Crystal, Case, Functional, Result
Ni(CO) adsorbed on Ni-terminated δ-Ni2Si(100) (axes b < a < c) precovered with 15.3 Si per nm², 1.05 nm² cell, rev-vdW-DF2, shortest bond from adsorbate Ni to surface Si 2.18 Å; Ni-C bond length within the adsorbate 1.78 Å; C-O bond length within the adsorbate 1.15 Å
Ni(tmeda)Cl adsorbed on Ni/Si-terminated NiSi(010) (axes b < a < c), tmeda: tetramethylethylenediamine, rev-vdW-DF2, shortest bond from adsorbate Ni to surface Si 2.23 Å; shortest bond from adsorbate Cl to surface Ni 2.33 Å; longest Ni-N bond length within the adsorbate 2.20 Å; longest C-N bond length within the adsorbate 1.49 Å; C-C bond length within the adsorbate 1.51 Å; Ni-Cl bond length within the adsorbate 2.40 Å